Sr₂CuF₆ (Cmce, No. 64) was studied in HSE06, where its calculated band gap equals 5.51 eV.
C₁₄H₁₀N₂ (P2₁/c, No. 14) (external pressure of 0.5 GPa) was studied in HSE06+D3(BJ), where its calculated band gap equals 3.37 eV.
Ba2ZrO2Se2 (I4/mmm) (on the lattice of Sr2ZrO2Se2) was studied in mBJ, where its calculated band gap equals 2.03 eV.
Within SCAN, Al2Se3 (Pna21) (+1.6% uniaxial strain along [100]) is found to have a calculated band gap of 1.45 eV. Experiment gives unstrained Al2Se3 (wurtzite, P63mc) a band gap of 3.1 eV (298 K).